Simulation summary

## Ti$_{4}$Sc$_{2}$O$_{9}$ [No. 9]
r2SCAN+U results
formation energy per atom: -3.39 eV atom⁻¹

## Hg$_{2}$Er [No. 191]
r²SCAN results
interband contribution to ε$_{2}$ at 3 eV: 12
interband contribution to ε$_{2}$ at 5 eV: 7.9

## Zr6RuCl15 [Im-3m]
r²SCAN results
magnetic transition temperature from mean-field theory (MFT): 31 K
θ$_{CW}$: 29 K

## LaCsTe$_{2}$ [No. 194]
r2SCAN+rVV10 results
electron DOS effective mass: 1.4 mₑ
CB effective density of states at 300 K: 4e+19 cm^-3
energy difference between the first and second conduction bands: 0.19 eV
effective mass of holes: 1.1 mₑ
density-of-states mass m$_{d}$* for holes: 3.6 mₑ
300 K effective density of valence-band states N$_{V}$: 1.7e+20 cm^-3

## Sn$_{2}$Ni$_{9}$Zr [No. 123]
r²SCAN results
number of electrons in occupied 4d states per Zr atom: 3.3
Zr 4d-band center vs. E$_{F}$ (occupied states): -3.03 eV
number of electrons in occupied 3d states per Ni atom: 8.9
Ni 3d-band center vs. E$_{F}$ (occupied states): -1.82 eV
number of electrons in occupied 5s states per Sn atom: 1.5
Sn 5s-band center vs. E$_{F}$ (occupied states): -8.60 eV

## Zn$_{5}$MgLa [No. 62]
r²SCAN results
plasma frequency ω$_{p}$: 3.05 eV
root-mean-square Fermi velocity: 3.88 ×10⁵ m/s
ρ·λ: 22.1 ×10⁻¹⁶ Ω m²
ω$_{p}$,min: 2.73 eV
maximum plasma frequency: 3.45 eV
best-axis ρλ: 17.8 ×10⁻¹⁶ Ω m²

## MnSrLiCl$_{6}$ [No. 5]
HSE06 results
largest unsigned sphere-projected magnetic moment among manganese sites: 3.76 μ_B

## Al$_{2}$AuPd$_{2}$ [No. 127]
r²SCAN results
reflectance trough wavelength: 560 nm
dip reflectivity R$_{dip}$: 41 %

## KLuS$_{2}$ (potassium lutetium sulfide) [No. 194]
r2SCAN+rVV10 results
formation energy per atom: -2.15 eV atom⁻¹

## Mg$_{5}$Rb$_{2}$As$_{4}$ [No. 63]
r2SCAN+rVV10 results
formation energy per atom: -0.83 eV atom⁻¹

## Ag$_{9}$Zr [No. 12]
r²SCAN results
elastic stiffness C46: 4.1 GPa

## AgCa$_{4}$O$_{5}$ [No. 87]
r²SCAN results
volume: 13.5 Å3/atom

## GaLaBa [No. 129]
r²SCAN results
shortest La–Ga distance: 3.15 Å
shortest Ba–Ga distance: 3.29 Å

## C10H16O10Zn [P-1]
r2SCAN+rVV10 results
Bader partial charge averaged over Zn sites: 1.44 e
Bader partial charge averaged over H sites: 0.35 e
Bader partial charge averaged over C sites: 0.54 e
Bader partial charge averaged over O sites: -1.25 e

## Fe$_{3}$Ca$_{3}$SbSi$_{2}$O$_{14}$ [No. 150]
r2SCAN+U shifted to the HSE06 gap results
refractive index extrapolated to infinite wavelength: 1.83
optical permittivity ε$_{opt}$: 3.36
n(589 nm): 1.87
optical anisotropy Δn in the long-wavelength limit: 0.039
birefringence Δn at 589 nm: 0.043
reciprocal dispersive power: 29

## RbKIrF6 [P312]
r²SCAN results
formation energy per atom: -2.37 eV atom⁻¹

## Al$_{2}$Se$_{2}$S [No. 44]
HSE06 results
calculated electronic band gap: 3.17 eV

## Sr6PdAg5 [Cmmm]
r²SCAN results
interband contribution to ε$_{2}$ at 0.5 eV: 5.2
interband contribution to ε$_{2}$ at 0.75 eV: 1.6
interband contribution to ε$_{2}$ at 1 eV: 1.4
interband contribution to ε$_{2}$ at 1.25 eV: 3.1
interband contribution to ε$_{2}$ at 1.5 eV: 6.6
interband contribution to ε$_{2}$ at 2 eV: 12

## C$_{16}$H$_{10}$Br$_{2}$F$_{4}$N$_{2}$ [No. 2]
r2SCAN+rVV10 results
shortest C–H distance: 1.07 Å
shortest C–F distance: 1.33 Å
shortest C–N distance: 1.33 Å
shortest C–C distance: 1.35 Å
shortest C–Br distance: 1.89 Å
shortest H–Br distance: 2.52 Å

## Ca2ScPt3Ge4 [P-4m2]
r²SCAN results
absorption cross section per unit volume of a small sphere in water from 400 to 700 nm: 21 μm²/μm³
absorption cross section per unit volume of a small sphere in water from 700 to 1350 nm: 8.0 μm²/μm³

## Ga$_{2}$ZnAg$_{4}$ [No. 71]
r²SCAN results
remark: elastically unstable
ρ: 8.94 g cm⁻³

## Co$_{12}$Zr$_{2}$P$_{7}$ [No. 174]
r²SCAN results
orbital-resolved DOS at E$_{F}$ for Zr 4d (eV⁻¹ per Zr atom): 0.40
orbital-resolved DOS at E$_{F}$ for Co 3d (eV⁻¹ per Co atom): 0.42
orbital-resolved DOS at E$_{F}$ for P 3p (eV⁻¹ per P atom): 0.13

## Sn$_{3}$PtRh$_{2}$La$_{3}$ [No. 189]
r²SCAN results
number of electrons in occupied 5d states per Pt atom: 8.9
Pt 5d-band center vs. E$_{F}$ (occupied states): -3.59 eV
number of electrons in occupied 5s states per Sn atom: 1.3
Sn 5s-band center vs. E$_{F}$ (occupied states): -7.51 eV
number of electrons in occupied 5p states per Sn atom: 2.7
Sn 5p-band center vs. E$_{F}$ (occupied states): -2.67 eV

## C$_{18}$H$_{20}$CdN$_{6}$O$_{8}$ [No. 2]
r2SCAN+rVV10 results
electric field gradient V$_{zz}$ at Cd: -6.22 ×10²¹ V/m²
η$_{Q}$(Cd): 0.74

## Pt$_{9}$WMg$_{2}$ [No. 123]
r²SCAN results
Bader partial charge averaged over Mg sites: 1.66 e
Bader partial charge averaged over W sites: 1.45 e
Bader partial charge averaged over Pt sites: -0.53 e

## WP4O12 [C2/c]
r2SCAN+U results
electric field gradient V$_{zz}$ at W: -17.4 ×10²¹ V/m²
η$_{Q}$(W): 0.24

## YLaTe$_{6}$ [No. 38]
r2SCAN+rVV10 results
Bader partial charge averaged over La sites: 1.65 e
Bader partial charge averaged over Y sites: 1.83 e
Bader partial charge averaged over Te sites: -0.58 e

## Sn$_{6}$Rh$_{7}$Sc$_{4}$ [No. 229]
r²SCAN results
electric field gradient V$_{zz}$ at Sc: 5.69 ×10²¹ V/m²
η$_{Q}$(Sc): 0.00
unsigned quadrupole coupling constant (QCC) of Sc: 30.3 MHz
highest ν$_{NQR}$(Sc): 6.49 MHz
electric field gradient V$_{zz}$ at Sn: 0.48 ×10²¹ V/m²
η$_{Q}$(Sn): 0.00

## α-palladium(II) chloride [No. 58]
r2SCAN+rVV10 shifted to the HSE06 gap results
calculated absorption onset relative to the band gap: 0.51 eV
direct absorption onset at α = 10 μm⁻¹: 3.02 eV
direct-transition absorption coefficient α(589 nm): 0.00 per μm
ideal solar cell efficiency for a 0.5 μm thick absorber with direct absorption only: 5.1 %

## Zn$_{11}$Zr$_{9}$Sc$_{4}$ [No. 65]
r²SCAN results
orbital-resolved DOS at E$_{F}$ for Sc 3d (eV⁻¹ per Sc atom): 0.73
orbital-resolved DOS at E$_{F}$ for Zr 4d (eV⁻¹ per Zr atom): 0.93
orbital-resolved DOS at E$_{F}$ for Zn 3d (eV⁻¹ per Zn atom): 0.012

## NaAgInCl6 [P312]
r2SCAN+rVV10 results
average Bader volume per Na atom: 9.3 Å^3
average Bader volume per Ag atom: 16.3 Å^3
average Bader volume per In atom: 13.5 Å^3
average Bader volume per Cl atom: 30.1 Å^3

## CaMg11Zn [C2/m]
r²SCAN results
shear modulus: 25.6 GPa
elastic modulus: 62.8 GPa
transverse contraction ratio: 0.23
ρ: 2.05 g cm⁻³
bulk modulus under hydrostatic loading: 38.6 GPa
universal anisotropy factor A$_{U}$: 0.13